DFT results

Within detailed balance with unit sticking on r²SCAN+rVV10//rev-vdW-DF2, SiCl₂F₂/C54-TiSi₂(131) (Si/Ti-terminated, axis convention a < b < c) (remark: the same calculation in rev-vdW-DF2 missed its lab check on binding energies) is found to have a log10 of the desorption rate constant in s⁻¹ (200 °C) of 8.8, a log10 of the desorption rate constant in s⁻¹ (300 °C) of 10.0 and a log10 of the desorption rate constant in s⁻¹ (400 °C) of 10.9.

CF₃CHCHC(CF₃)O adspecies on the Al termination of CuAl₂(001) (theta phase) was studied in detailed balance with unit sticking on r²SCAN+rVV10//rev-vdW-DF2 (remark: the same calculation in rev-vdW-DF2 missed its lab check on binding energies), where its log10 of the desorption rate constant in s⁻¹ (200 °C) equals -17.1, its log10 of the desorption rate constant in s⁻¹ (300 °C) equals -10.7 and its log10 of the desorption rate constant in s⁻¹ (400 °C) equals -6.2.

Within detailed balance with unit sticking on RPBE//rev-vdW-DF2, N₂H₄/Mo(321) (remark: the same calculation in rev-vdW-DF2 missed its lab check on binding energies) is found to have a log10 of the desorption rate constant in s⁻¹ (200 °C) of 5.5, a log10 of the desorption rate constant in s⁻¹ (300 °C) of 7.5 and a log10 of the desorption rate constant in s⁻¹ (400 °C) of 8.8.

CH₃CHCH₂* on Si-terminated TaSi₂(101̄2) was studied in detailed balance with unit sticking on r²SCAN+rVV10//rev-vdW-DF2 (remark: the same calculation in rev-vdW-DF2 missed its lab check on binding energies), where its log10 of the desorption rate constant in s⁻¹ (200 °C) equals 5.4, its log10 of the desorption rate constant in s⁻¹ (300 °C) equals 7.6 and its log10 of the desorption rate constant in s⁻¹ (400 °C) equals 9.1.

Within detailed balance with unit sticking on optB88-vdW//rev-vdW-DF2, AlCl* on Al/Rh-terminated RhAl(110) (remark: the same calculation in rev-vdW-DF2 missed its lab check on binding energies) is found to have a log10 of the desorption rate constant in s⁻¹ (200 °C) of -14.9, a log10 of the desorption rate constant in s⁻¹ (300 °C) of -9.6 and a log10 of the desorption rate constant in s⁻¹ (400 °C) of -5.9.

Within detailed balance with unit sticking on optB88-vdW//rev-vdW-DF2, H₂* on Co/Si-terminated CoSi₂(110) (remark: the same calculation in rev-vdW-DF2 missed its lab check on binding energies) is found to have a log10 of the desorption rate constant in s⁻¹ (200 °C) of 11.6, a log10 of the desorption rate constant in s⁻¹ (300 °C) of 12.1 and a log10 of the desorption rate constant in s⁻¹ (400 °C) of 12.4.

Within detailed balance with unit sticking on rev-vdW-DF2, WOBr₃/W(110) (remark: this method missed its lab check on binding energies; a bond is so stretched that an adsorbate may be little more than its pieces; some starts fell apart, so it may be short-lived) is found to have a log10 of the desorption rate constant in s⁻¹ (200 °C) of -36.8, a log10 of the desorption rate constant in s⁻¹ (300 °C) of -27.1 and a log10 of the desorption rate constant in s⁻¹ (400 °C) of -20.2.

Within detailed balance with unit sticking on r²SCAN+rVV10//rev-vdW-DF2, H2 adsorbed on Co(0001) (remark: the same calculation in rev-vdW-DF2 missed its lab check on binding energies) is found to have a log10 of the desorption rate constant in s⁻¹ (200 °C) of 11.1, a log10 of the desorption rate constant in s⁻¹ (300 °C) of 11.6 and a log10 of the desorption rate constant in s⁻¹ (400 °C) of 11.9.